First-principles data

the reaction of TiCl₃F with HCl to form TiCl₄ and HF in the gas phase was studied in r²SCAN-D4//ωB97X-D3(BJ) (remark: the same calculation in ωB97M-V missed its lab check on activation energies), where its enthalpy barrier at 298 K with respect to the free reactants on the singlet potential energy surface equals 43.3 kJ/mol. Within r²SCAN-D4//ωB97X-D3(BJ), the gas-phase oxidative addition WCp2 + GeH4 → WH(GeH3)Cp2 (remark: the same calculation in ωB97M-V missed its lab check on activation energies; spin-contaminated; strong spin-orbit coupling is left out) is found to have an enthalpy barrier at 298 K with respect to the free reactants on the singlet potential energy surface of 22.4 kJ/mol. the gas-phase oxidative addition Rh(C2H4)Cp + SiHCl3 → RhH(SiCl3)(C2H4)Cp was studied in PBE0-D3(BJ)//ωB97X-D3(BJ) (remark: the same calculation in ωB97M-V missed its lab check on activation energies), where its enthalpy barrier at 298 K with respect to the free reactants on the singlet potential energy surface equals -26.6 kJ/mol. Within ωB97M-V//ωB97X-D3(BJ), the gas-phase abstraction TiCpCl3 + SiCl3 → TiCpCl2 + SiCl4 (remark: this method missed its lab check on activation energies) is found to have a doublet TS enthalpy relative to isolated reactants (T = 298 K) of -16.8 kJ/mol. the reaction of SiH₂I₂ with (CH₃)₂NNH₂ to form SiHI₂NHN(CH₃)₂ and H₂ in the gas phase was studied in PW6B95-D3(BJ)//ωB97X-D3(BJ) (remark: the same calculation in ωB97M-V missed its lab check on activation energies), where its enthalpy barrier at 298 K with respect to the free reactants on the singlet potential energy surface equals 133.3 kJ/mol. Within ωB97M-V//ωB97X-D3(BJ), the reaction of SiH₂IOH with H₂O to form SiH₂(OH)₂ and HI in the gas phase (remark: this method missed its lab check on activation energies) is found to have an enthalpy barrier at 298 K with respect to the free reactants on the singlet potential energy surface of 41.4 kJ/mol. Within ωB97M-V//ωB97X-D3(BJ), the gas-phase abstraction Ta(CH3)3Cl2 + Cl → Ta(CH2)(CH3)2Cl2 + HCl (remark: this method missed its lab check on activation energies) is found to have a doublet TS enthalpy relative to isolated reactants (T = 298 K) of -17.8 kJ/mol. the reaction of HfCl₄ with CH₃CH₂OH to form Hf(CH₃CH₂O)Cl₃ and HCl in the gas phase was studied in PBE0-D3(BJ)//ωB97X-D3(BJ) (remark: the same calculation in ωB97M-V missed its lab check on activation energies; the saddle lies below the separated products), where its enthalpy barrier at 298 K with respect to the free reactants on the singlet potential energy surface equals -8.0 kJ/mol. the gas-phase abstraction pathway from WF₆ + GeH₃ to WF₅ + GeH₃F was studied in PBE0-D3(BJ)//ωB97X-D3(BJ) (remark: the same calculation in ωB97M-V missed its lab check on activation energies; strong spin-orbit coupling is left out), where its doublet TS enthalpy relative to isolated reactants (T = 298 K) equals -4.5 kJ/mol. the protonolysis channel of the gas-phase ReCl₅ + CH₃CH(CH₃)OH reaction leading to Re(CH₃CH(CH₃)O)Cl₄ + HCl was studied in ωB97M-V//ωB97X-D3(BJ) (remark: this method missed its lab check on activation energies; strong spin-orbit coupling is left out), where its 298 K activation enthalpy for the triplet channel measured from the separated-reactant asymptote equals -9.6 kJ/mol. the reaction Co(CH₂CHCH₂)(CO)₃(g) + Si₂Cl₆(g) → Co(SiCl₃)(CO)₃(g) + SiCl₃CH₂CHCH₂(g) was studied in PW6B95-D3(BJ)//ωB97X-D3(BJ) (remark: not checked against measurements; part of the path wasn't followed, so the barrier may be higher), where its enthalpy barrier at 298 K with respect to the free reactants on the singlet potential energy surface equals 136.8 kJ/mol. the reaction BBr₃(g) + Si₂Cl₆(g) → BBr₂SiCl₃(g) + SiBrCl₃(g) was studied in PW6B95-D3(BJ)//ωB97X-D3(BJ) (remark: not checked against measurements), where its enthalpy barrier at 298 K with respect to the free reactants on the singlet potential energy surface equals 210.4 kJ/mol. Within r²SCAN-D4//ωB97X-D3(BJ), the gas-phase reaction Hf(MeCp)2(CH3)2 + SiH3OSiOSiH3 → Hf(Si(CH3)(OSiH3)2)(MeCp)2(CH3) (second reactant: a molecular model of a twofold Si, which is a silylene; surface modeled: silica) (remark: not checked against measurements) is found to have an enthalpy barrier at 298 K with respect to the free reactants on the singlet potential energy surface of -18.5 kJ/mol. Within r²SCAN-D4//ωB97X-D3(BJ), the gas-phase protolysis Rh(EtCp)(CO)2 + HCl → RhCl(CO)2 + EtCpH (EtCpH: 1-ethylcyclopentadiene) (remark: the same calculation in ωB97M-V missed its lab check on activation energies; the saddle lies below the separated products) is found to have an enthalpy barrier at 298 K with respect to the free reactants on the singlet potential energy surface of 77.0 kJ/mol. the reaction of Ta(CH₃)₃Cl₂ with PH₃ to form Ta(CH₃)₂(PH₂)Cl₂ and CH₄ in the gas phase was studied in ωB97M-V//ωB97X-D3(BJ) (remark: this method missed its lab check on activation energies), where its enthalpy barrier at 298 K with respect to the free reactants on the singlet potential energy surface equals 99.4 kJ/mol. Within r²SCAN-D4//ωB97X-D3(BJ), the reaction of Ta(NH₂)Cl₄ with NH₃ to form Ta(NH₂)₂Cl₃ and HCl in the gas phase (remark: the same calculation in ωB97M-V missed its lab check on activation energies; the saddle lies below the separated products) is found to have an enthalpy barrier at 298 K with respect to the free reactants on the singlet potential energy surface of 42.2 kJ/mol. the gas-phase metathesis of Sn(CH₃)₄ with SiH₃N(CH₃)₂ to form Sn(N(CH₃)₂)(CH₃)₃ and SiH₃CH₃ was studied in r²SCAN-D4//ωB97X-D3(BJ) (remark: not checked against measurements), where its enthalpy barrier at 298 K with respect to the free reactants on the singlet potential energy surface equals 155.4 kJ/mol. Within PW6B95-D3(BJ)//ωB97X-D3(BJ), the gas-phase protolysis Si(OCH3)4 + PH3 → CH3OSi(OCH3)(PH2)OCH3 + CH3OH (remark: the same calculation in ωB97M-V missed its lab check on activation energies) is found to have an enthalpy barrier at 298 K with respect to the free reactants on the singlet potential energy surface of 202.1 kJ/mol. the gas-phase protolysis Sc(acac)3 + HCl → Sc(acac)2Cl + Hacac (Hacac: acetylacetone (enol), acac: acetylacetonate) was studied in PBE0-D3(BJ)//ωB97X-D3(BJ) (remark: the same calculation in ωB97M-V missed its lab check on activation energies; the saddle lies below the separated products), where its enthalpy barrier at 298 K with respect to the free reactants on the singlet potential energy surface equals -2.0 kJ/mol. the gas-phase reaction between RhH(CO)₄ and atomic F yielding Rh(CO)₄ and HF by abstraction was studied in PBE0-D3(BJ)//ωB97X-D3(BJ) (remark: the same calculation in ωB97M-V missed its lab check on activation energies), where its doublet TS enthalpy relative to isolated reactants (T = 298 K) equals -106.6 kJ/mol. the gas-phase oxidative addition Rh(hfac)(CO)2 + N2H4 → Rh(hfac)(NH2)2(CO)2 (hfac: hexafluoroacetylacetonate) was studied in PW6B95-D3(BJ)//ωB97X-D3(BJ) (remark: the same calculation in ωB97M-V missed its lab check on activation energies; spin-contaminated), where its enthalpy barrier at 298 K with respect to the free reactants on the singlet potential energy surface equals 186.2 kJ/mol. Within ωB97M-V//ωB97X-D3(BJ), the reaction of SiHCl₂I with HI to form SiHClI₂ and HCl in the gas phase (remark: this method missed its lab check on activation energies) is found to have an enthalpy barrier at 298 K with respect to the free reactants on the singlet potential energy surface of 164.9 kJ/mol. Within PBE0-D3(BJ)//ωB97X-D3(BJ), the gas-phase reaction between Hf(CH₃O)₄ and atomic F yielding Hf(CH₃O)₃(HCHO) and HF by abstraction (remark: the same calculation in ωB97M-V missed its lab check on activation energies; the saddle lies below the separated products) is found to have a doublet TS enthalpy relative to isolated reactants (T = 298 K) of -185.2 kJ/mol. Within PW6B95-D3(BJ)//ωB97X-D3(BJ) (ωB97X-V for some structures), the exchange reaction WH₂(O)F₂(g) + SiH₄(g) → WH₃(O)F(g) + SiH₃F(g) (remark: not checked against measurements) is found to have an enthalpy barrier at 298 K with respect to the free reactants on the singlet potential energy surface of 32.6 kJ/mol. the gas-phase ligand exchange TiH3Cl + SiH4 → TiH4 + SiH3Cl was studied in r²SCAN-D4//ωB97X-D3(BJ) (remark: not checked against measurements; the saddle lies below the separated products), where its enthalpy barrier at 298 K with respect to the free reactants on the singlet potential energy surface equals 86.9 kJ/mol. Within PBE0-D3(BJ)//ωB97X-D3(BJ), the gas-phase metathesis of Nb(CH₃)₃Cl₂ with SiH₃N(CH₃)₂ to form Nb(N(CH₃)₂)(CH₃)₂Cl₂ and SiH₃CH₃ (remark: not checked against measurements) is found to have an enthalpy barrier at 298 K with respect to the free reactants on the singlet potential energy surface of 71.4 kJ/mol. Within ωB97M-V//ωB97X-D3(BJ), the gas-phase protolysis Al(CH3)2Cl + CH3C(O)OH → Al(CH3C(O)O)(CH3)Cl + CH4 (remark: this method missed its lab check on activation energies) is found to have an enthalpy barrier at 298 K with respect to the free reactants on the singlet potential energy surface of -83.5 kJ/mol. Within PBE0-D3(BJ)//ωB97X-D3(BJ), the protonolysis channel of the gas-phase AlH(CH₃)₂ + CH₃C(O)OH reaction leading to Al(CH₃C(O)O)(CH₃)₂ + H₂ (remark: the same calculation in ωB97M-V missed its lab check on activation energies) is found to have an enthalpy barrier at 298 K with respect to the free reactants on the singlet potential energy surface of -123.6 kJ/mol. Within PW6B95-D3(BJ)//ωB97X-D3(BJ), the gas-phase ligand metathesis Sb(N(CH₃)₂)3 + Al(CH₃)₃ → Sb(N(CH₃)₂)2(CH₃) + Al(N(CH₃)₂)(CH₃)₂ (remark: not checked against measurements) is found to have an enthalpy barrier at 298 K with respect to the free reactants on the singlet potential energy surface of -25.1 kJ/mol. Within PW6B95-D3(BJ)//ωB97X-D3(BJ), the reaction InF₃(g) + Si₂Cl₆(g) → In(SiCl₃)F₂(g) + SiCl₃F(g) (remark: not checked against measurements) is found to have an enthalpy barrier at 298 K with respect to the free reactants on the singlet potential energy surface of 7.2 kJ/mol. the reaction NbI₅(g) + SiH₂Cl₂(g) → Nb(SiHCl₂)I₄(g) + HI(g) was studied in ωB97M-V//ωB97X-D3(BJ) (remark: not checked against measurements), where its enthalpy barrier at 298 K with respect to the free reactants on the singlet potential energy surface equals 88.5 kJ/mol. the gas-phase protolysis SiBr4 + H2O2 → SiBr3OOH + HBr was studied in r²SCAN-D4//ωB97X-D3(BJ) (remark: the same calculation in ωB97M-V missed its lab check on activation energies), where its enthalpy barrier at 298 K with respect to the free reactants on the singlet potential energy surface equals 72.1 kJ/mol.